Calculated properties

| Crystal | System | Functional | Remark | Result |
|---|---|---|---|---|
| bilayer of H-MoSeTe (Se-Mo-Te from the bottom) in AbA BaB stacking | sites labeled bottom to top, uppercase for anions and lowercase for cations | DFT-LDA | not checked against measurements | interlayer gap Δz between the interfacial atomic planes 3.154 Å; dipole potential step (upper vacuum relative to lower vacuum) 1259.1 mV; interlayer shear phonon frequency with the layers treated as rigid 20.2 cm⁻¹; ω_LBM (rigid layers) 30.7 cm⁻¹ |
| a bilayer of ZrSSe (Se-Zr-S from the bottom) on GaSe in AbbA BaC stacking | sites lettered from the bottom, anions in capitals, strained to a common lattice | r²SCAN+rVV10 | not checked against measurements | interlayer gap Δz between the interfacial atomic planes 3.280 Å; dipole potential step (upper vacuum relative to lower vacuum) 36.8 mV; interlayer shear phonon frequency with the layers treated as rigid 12.3 cm⁻¹; ω_LBM (rigid layers) 29.1 cm⁻¹; sheet density of electrons donated by the lower layer to the upper layer 1.09 ×10¹² cm⁻² |
| ZrS2-supported PtSSe layer (S-Pt-Se upward) in AbC AcB registry | stacking notation starts at the bottom, capitals mark anions, common in-plane lattice imposed on the layers | r²SCAN+rVV10 | not checked against measurements | interlayer gap Δz between the interfacial atomic planes 2.984 Å; dipole potential step (upper vacuum relative to lower vacuum) 684.4 mV; interlayer shear phonon frequency with the layers treated as rigid 17.6 cm⁻¹; ω_LBM (rigid layers) 35.0 cm⁻¹; sheet density of electrons donated by the lower layer to the upper layer 1.22 ×10¹² cm⁻² |
| an antiparallel bilayer of GaSe-type AlS on HfS2 in AbC AccA stacking | sites lettered from the bottom, anions in capitals, strained to a common lattice | r²SCAN+rVV10 | not checked against measurements | interlayer gap Δz between the interfacial atomic planes 3.136 Å; dipole potential step (upper vacuum relative to lower vacuum) 45.9 mV; interlayer shear phonon frequency with the layers treated as rigid 18.3 cm⁻¹; ω_LBM (rigid layers) 37.0 cm⁻¹; sheet density of electrons donated by the lower layer to the upper layer -1.38 ×10¹² cm⁻² |
| bilayer of PtSSe (S-Pt-Se from the bottom) in AbC BcA stacking | sites labeled bottom to top, uppercase for anions and lowercase for cations | r²SCAN+rVV10 | - | interlayer gap Δz between the interfacial atomic planes 3.101 Å; interlayer shear phonon frequency with the layers treated as rigid 13.4 cm⁻¹; ω_LBM (rigid layers) 27.6 cm⁻¹ |
| a bilayer of MoSiGeN4 (N-Ge-N-Mo-N-Si-N from the bottom) on WSi2N4 in AbBcBbA BcCaCcB stacking | sites lettered from the bottom, anions in capitals, strained to a common lattice | r²SCAN+rVV10 | not checked against measurements | interlayer gap Δz between the interfacial atomic planes 2.908 Å; dipole potential step (upper vacuum relative to lower vacuum) 704.3 mV; interlayer shear phonon frequency with the layers treated as rigid 17.6 cm⁻¹; ω_LBM (rigid layers) 30.1 cm⁻¹; sheet density of electrons donated by the lower layer to the upper layer -2.45 ×10¹² cm⁻² |
| an antiparallel bilayer of Bi2Se3 in AbCaB CbAcB stacking | sites lettered from the bottom, anions in capitals | r²SCAN+rVV10 | - | interlayer gap Δz between the interfacial atomic planes 2.883 Å; interlayer shear phonon frequency with the layers treated as rigid 11.3 cm⁻¹; ω_LBM (rigid layers) 19.1 cm⁻¹ |
| a parallel bilayer of GaSe-type GaTe in AbbA BccB stacking | sites lettered from the bottom, anions in capitals | r²SCAN+rVV10 | - | interlayer gap Δz between the interfacial atomic planes 3.556 Å; interlayer shear phonon frequency with the layers treated as rigid 11.8 cm⁻¹; ω_LBM (rigid layers) 20.5 cm⁻¹ |
| SeWS/SWSe bilayer of Janus WSSe in the AbA BcB configuration | under +2% biaxial strain, stacking listed bottom to top, anions in uppercase | r²SCAN+rVV10 | not checked against measurements | interlayer gap Δz between the interfacial atomic planes 3.069 Å; dipole potential step (upper vacuum relative to lower vacuum) -69.2 mV; interlayer shear phonon frequency with the layers treated as rigid 16.0 cm⁻¹; ω_LBM (rigid layers) 27.5 cm⁻¹; VB splitting at K (top two bands) 74 meV; interlayer electrostatic potential difference (top minus bottom, averaged over each layer's atoms) -68.9 mV |
| bilayer of BiTeI (Te-Bi-I from the bottom) in AbC BcA stacking | sites labeled bottom to top, uppercase for anions and lowercase for cations | r²SCAN+rVV10 | - | interlayer gap Δz between the interfacial atomic planes 3.362 Å; interlayer shear phonon frequency with the layers treated as rigid 10.1 cm⁻¹; ω_LBM (rigid layers) 21.0 cm⁻¹ |
| bilayer of WSiGeN4 (N-Ge-N-W-N-Si-N from the bottom) on WSiGeN4 (N-Si-N-W-N-Ge-N from the bottom) in AbBcBbA BaAcAaB stacking | sites labeled bottom to top, uppercase for anions and lowercase for cations | DFT-LDA | not checked against measurements | interlayer gap Δz between the interfacial atomic planes 2.762 Å; interlayer shear phonon frequency with the layers treated as rigid 19.3 cm⁻¹; ω_LBM (rigid layers) 26.2 cm⁻¹ |
| a parallel bilayer of WGe2N4 in AbBcBbA BcCaCcB stacking | sites lettered from the bottom, anions in capitals | DFT-LDA | not checked against measurements | interlayer gap Δz between the interfacial atomic planes 2.846 Å; dipole potential step (upper vacuum relative to lower vacuum) 124.4 mV; interlayer shear phonon frequency with the layers treated as rigid 14.6 cm⁻¹; ω_LBM (rigid layers) 22.2 cm⁻¹; interlayer electrostatic potential difference (top minus bottom, averaged over each layer's atoms) 121.9 mV |
| a bilayer of MoSiGeN4 (N-Ge-N-Mo-N-Si-N from the bottom) on MoSiGeN4 (N-Si-N-Mo-N-Ge-N from the bottom) in AbBcBbA BaAcAaB stacking | sites lettered from the bottom, anions in capitals | optB86b-vdW | not checked against measurements | interlayer gap Δz between the interfacial atomic planes 2.809 Å; interlayer shear phonon frequency with the layers treated as rigid 20.8 cm⁻¹; ω_LBM (rigid layers) 31.6 cm⁻¹ |
| bilayer of GaSe-type Ga2SSe (Se-Ga-Ga-S from the bottom) on PtSe2 in AbC AccA stacking | stacking notation starts at the bottom, capitals mark anions, common in-plane lattice imposed on the layers | optB86b-vdW | not checked against measurements; sensitive to the choice of valence shells | interlayer gap Δz between the interfacial atomic planes 3.077 Å |